| Crystal | Space group | Case | Functional | Remark | Result |
|---|---|---|---|---|---|
| a-InGaZnO4 (low density, 4.75 g/cc) | - | O atom (bonded to 1 In and 2 Zn; 3.99 Å from the defect) at interstitial H (charge -1; as H on metal; nearest metals Ga at 1.6 Å, Ga at 3.3 Å, Zn at 3.5 Å, Zn at 3.5 Å and Ga at 3.6 Å) | r2SCAN meta-GGA | such values missed their lab check; a learned potential made the glass; usually not the lowest form at this charge; includes a lasting rearrangement of the glass | ¹⁷O quadrupole coupling constant (C_Q) 4.44 MHz; electric field gradient asymmetry parameter 0.36 |
| diamond (C) | - | vanadium substitutional, ground-state structure at each charge state q | HSE06 hybrid DFT | - | elastic dipole P at charge -1, Fermi level at the valence band maximum, with Pij = P δij (positive for expansion of the host) 33.1 eV |
| gaseous NiCl2(thf) | - | name: dichloro(tetrahydrofuran)nickel | r2SCAN-D4//ωB97X-D3(BJ) | not checked against measurements | vertical ionization energy 9.15 eV; vertical EA 1.70 eV; adiabatic electron affinity EA_ad 1.85 eV; anion vertical detachment energy 2.21 eV |
| *CH3CH2CHC → *CH3CHCHC + *H over Ir(211) | - | - | r2SCAN+rVV10//rev-vdW-DF2 | not checked against measurements | surface reaction energy ΔE, each adsorbate in its own cell -0.72 eV |
| clean Ru(0001) | - | reaction HfCp(NMe2)3 → Hf(C5H5)(NMe2)2* + NMe2* (HfCp(NMe2)3 = (cyclopentadienyl)tris(dimethylamido)hafnium) at a full inhibitor layer of benzaldehyde (bound by benzaldehyde → C7H5O* + ½ H2; 2.5 per nm²), 1.57 nm² supercell | rev-vdW-DF2//r2SCAN+rVV10 | not checked against measurements; the inhibitors move aside, over an unknown barrier | final-state energy with products adsorbed, relative to reactants at infinite separation 1.68 eV |
| formation of the Sn(OH)⁺/OH⁻ ion pair in electron collisions with free Sn(OH)2 molecules | - | - | B2GP-PLYP-D3(BJ)//ωB97X-D3(BJ) | not checked against measurements | thermodynamic energy threshold E_thr at 0 K 9.02 eV |
| amorphous SiO2 with 4.1 OH per nm² | - | tetrakis(tert-butoxo)hafnium adsorbed on a full inhibitor layer of (dimethylamino)trimethylsilane (bound by SiMe3(NMe2) + H* → SiC3H9* + C2H7N; 2.8 per nm²), 1.45 nm² cell, gas at 10 Pa | transition-state theory on ωB97M-V//r2SCAN+rVV10 | not checked against measurements; one patch of a glass that a learned potential made; the slab has a lower form; with estimated vibrations | common logarithm of the fraction of sites occupied by the intact molecule at equilibrium at 250 °C, disregarding reactions -8.9 |
| amorphous Ga-Zn oxide (Ga:Zn = 1:5) | - | Zn atom (bonded to 4 O; 2.56 Å from the defect) at interstitial H (charge +1; as a hydroxyl; nearest metals Zn at 2.4 Å, Zn at 2.4 Å, Zn at 2.6 Å, Zn at 2.8 Å and Zn at 2.8 Å) | LAK on r2SCAN geometries | such values missed their lab check; a learned potential made the glass; includes a lasting rearrangement of the glass | nuclear quadrupole coupling constant C_Q of ⁶⁷Zn -22.3 MHz |
| amorphous InGaZnO_x (In/Ga/Zn molar ratio 1/4/1) | - | O atom (neighbours Ga at 1.88 Å (which has 4 O), Ga at 1.94 Å (4 O), Ga at 2.15 Å (5 O); 2.92 Å from the defect) at an O vacancy (charge +1; the missing O was bonded to 3 In and 1 Ga; nearest metals Ga at 1.9 Å, In at 2.3 Å, In at 2.6 Å, In at 2.6 Å and Ga at 3.2 Å) | r2SCAN meta-GGA | a learned potential made the glass; this form is never the stable one in HSE06 | s-channel spin population in the atom's projector augmented-wave sphere 0.007 electrons; p-orbital spin population in the atom's PAW sphere 0.048 electrons |
| clean W(110) | - | reaction Si2Cl6 → Si2Cl5* + Cl*, at a gas pressure of 10 Pa, in a 1.13 nm² simulation cell | transition-state theory on r2SCAN+rVV10 | this method missed its lab check on sticking probabilities; a lower, reacted state exists; with estimated vibrations | log10 of the frequency factor for reaction of the adsorbed molecule in s⁻¹ at 250 °C 12.3; log k (base 10, k in s⁻¹) for the surface reaction from the adsorbed state at 250 °C 10.8 |
| cubic Y2O3 | Ia-3 | Al atom occupying an Y lattice site, ground-state structure at each charge state q | DD-r2SCAN | not checked against measurements | transition level ε(0/-1) measured from the VBM 6.08 eV; pressure coefficient of the (0/-1) charge transition level with respect to the valence band edge 21 meV/GPa; pressure coefficient of EC − ε(0/-1) 8 meV/GPa |
| pristine wurtzite ZnO(10-10) | - | reaction Zn* + CH3COOH(g) → Zn(CH3COO)* + H* (on O) at a top Zn atom (originally bonded to 3 O), 1.34 nm² surface cell | ωB97M-V//r2SCAN+rVV10 | not checked against measurements | reaction energy of the ligand's uptake -2.41 eV |